Calculated properties

freestanding ZrO2 membrane with (011) faces and 8 cation layers, derived from the monoclinic P21/c polymorph, with 3 × (O replaced by NH) on each face per 38 Å² cell
functional: LDA on r2SCAN+rVV10 geometries
remark: not checked against measurements; sensitive to the arrangement of H
magnitude of the difference between its faces' vacuum levels: 0.00 eV

freestanding Hf0.5Zr0.5O2 membrane with (101) faces and 5 cation layers, derived from the tetragonal P42/nmc polymorph, indexed on a 3.6 × 3.6 × 5.2 Å cell, Hf and Zr in alternate planes, with 2 × (O replaced by NH) on each face per 45 Å² cell
functional: r2SCAN+rVV10
remark: not checked against measurements; sensitive to the arrangement of H
magnitude of the difference between its faces' vacuum levels: 0.04 eV
change in ionisation energy from the bare film (from the bulk band edge, mean of both faces): -0.95 eV

freestanding HfO2 membrane with (110) faces and 8 cation layers, derived from the monoclinic P21/c polymorph, with 1 NH3 taken up on each face per 38 Å² cell
functional: PBEsol on r2SCAN+rVV10 geometries
remark: not checked against measurements; sensitive to the arrangement of H
magnitude of the difference between its faces' vacuum levels: 0.00 eV

substrate-free film of 10 cation layers cut parallel to (11-20) from a wurtzite-type GaN crystal (P63mc), with 1 HF taken up on each face per 29 Å² cell
functional: r2SCAN+rVV10
remark: not checked against measurements; sensitive to the arrangement of H
magnitude of the difference between its faces' vacuum levels: 0.00 eV
change in ionisation energy from the bare film (from the bulk band edge, mean of both faces): 0.94 eV

a free-standing (001) film of 6 cation layers cut from θ (C2/m) Al2O3, indexed on a 11.8 × 2.9 × 5.6 Å cell, 2×1 cell, with 3 H2O taken up on each face per 34 Å² cell
functional: r2SCAN on r2SCAN+rVV10 geometries
remark: not checked against measurements; some molecules are loosely bound and turn easily; sensitive to the arrangement of H
magnitude of the difference between its faces' vacuum levels: 0.48 eV

substrate-free film of 6 cation layers cut parallel to (10-10) from a wurtzite-type AlN crystal (P63mc), 2×1 cell, with 2 NH3 taken up on each face per 31 Å² cell
functional: r2SCAN on r2SCAN+rVV10 geometries
remark: not checked against measurements; sensitive to the arrangement of H
magnitude of the difference between its faces' vacuum levels: 0.00 eV

a free-standing (100) film of 8 cation layers cut from rock salt (Fm-3m) MgO, 2×2 cell, with 1 NH3 taken up on each face per 35 Å² cell
functional: LDA on r2SCAN+rVV10 geometries
remark: not checked against measurements; sensitive to the arrangement of H
magnitude of the difference between its faces' vacuum levels: 0.00 eV

a free-standing (001) film of 6 cation layers cut from β (C2/m) Ga2O3, indexed on a 12.2 × 3.0 × 5.8 Å cell, 2×1 cell, with 4 H2O taken up on each face per 37 Å² cell
functional: PBEsol on r2SCAN+rVV10 geometries
remark: not checked against measurements; some molecules are loosely bound and turn easily; sensitive to the arrangement of H
magnitude of the difference between its faces' vacuum levels: 0.00 eV

a free-standing (10-10) film of 6 cation layers cut from wurtzite (P63mc) ZnO, 2×1 cell, with 2 HCl taken up on each face per 34 Å² cell
functional: PBEsol on r2SCAN+rVV10 geometries
remark: not checked against measurements; sensitive to the arrangement of H
magnitude of the difference between its faces' vacuum levels: 0.00 eV

a free-standing (100) film of 8 cation layers cut from anatase (I41/amd) TiO2, 2×1 cell, with 2 H2O taken up on each face per 72 Å² cell
functional: r2SCAN+rVV10
remark: not checked against measurements; sensitive to the arrangement of H
magnitude of the difference between its faces' vacuum levels: 0.01 eV
change in ionisation energy from the bare film (from the bulk band edge, mean of both faces): -0.36 eV

unsupported (101) slab of rutile SnO2 (space group P42/mnm) containing 6 cation layers, with 1 × (O replaced by NH) on each face per 27 Å² cell
functional: PBEsol on r2SCAN+rVV10 geometries
remark: not checked against measurements; sensitive to the arrangement of H
magnitude of the difference between its faces' vacuum levels: 0.01 eV